Simulation summary

| Compound | Case | Theory | Remark | Result |
|---|---|---|---|---|
| gaseous SnFI2 | name: fluorodiiodotin | ωB97M-V//ωB97X-D3(BJ) | not checked against measurements | ionisation energy (vertical) 8.88 eV; ionization energy (adiabatic) 8.22 eV; adiabatic electron affinity E$_{ea}$ 3.96 eV |
| SiMe3(NHSiMe3) adsorbed on bare W(110) | coverage 0.88 × 10¹⁴ cm⁻², molecular state | vdW-DF2 | the same calculation in r2SCAN+rVV10 missed its lab check; at best metastable, as a reacted form is lower in r2SCAN+rVV10 | ΔE$_{ads}$ (negative means binding) -0.56 eV |
| bare a-InGaZnO$_4$ | C atom (bonded to 3 H and N; one of 6 alike) of intact adsorbed HfCp(NMe2)3, θ = 0.86 nm⁻² | r2SCAN ΔSCF on r2SCAN+rVV10 geometries | not checked against measurements; one small patch, and a learned potential made the glass | shift in C 1s core-electron binding energy (CEBE) from C coordinated to 3 H and one N in an isolated HfCp(NMe2)3 molecule 0.26 eV; initial-state contribution to the C 1s core-level shift relative to C bonded to 3 H and N in gas-phase HfCp(NMe2)3 1.28 eV; final-state component of the C 1s CLS vs C bonded to 3 H and N in HfCp(NMe2)3(g) -1.02 eV |
| adsorbate-free Ru(0001) | Cl atom (bonded to Nb) of intact adsorbed NbCl5, θ = 0.99 nm⁻² | RPBE ΔSCF on r2SCAN+rVV10 geometries | its lab check passed, but had no case like this; a charge-transfer final state, so the main line may lie higher | binding energy E$_b$ of the chlorine 2p3/2 level with respect to the Fermi energy after calibration to one experimental line 197.51 eV |
| gas-phase dissociation SnF4(OMe2) → SnF3(OMe2) + F | - | ωB97M-V//ωB97X-D3(BJ) | not checked against measurements | BDE at 0 K 4.73 eV |
| CH3C(CH)N adsorbed on Si-terminated hexagonal MoSi2(10-11) | - | r2SCAN+rVV10//rev-vdW-DF2 | the same calculation in rev-vdW-DF2 missed its lab check | formation energy relative to CH$_4$(g), NH$_3$(g) and H$_2$(g) 2.57 eV |
| the gas-phase dissociation ZrCpBr → ZrCp + Br | - | r2SCAN-D4//ωB97X-D3(BJ) | not checked against measurements; a ground state's spin is unsure | BDE at 0 K 4.93 eV |
| non-crystalline SiO$_2$ with 4.1 surface OH groups per square nanometer | reaction O-H* + Ti(NMe2)4 → O-Ti(NMe2)3* + HNMe2 (Ti(NMe2)4 = tetrakis(dimethylamido)titanium) at a full inhibitor layer of acetic acid (bound by AcOH + OH* → C2H3O2* + H2O; 3.4 per nm²), less one molecule per cell,, at a gas pressure of 10 Pa, in a 1.45 nm² simulation cell | transition-state theory on optB88-vdW//r2SCAN+rVV10 | not checked against measurements; from a constrained structure, not a true saddle; one patch of a glass that a learned potential made; the separated products may be too high; the slab has a lower form; with estimated vibrations | log₁₀ of the net reaction rate per surface site (s⁻¹) at 150 °C, side reactions ignored 4.2; log₁₀ of the net reaction rate per surface site (s⁻¹) at 250 °C, side reactions ignored 4.1; log₁₀ of the net reaction rate per surface site (s⁻¹) at 350 °C, side reactions ignored 3.3 |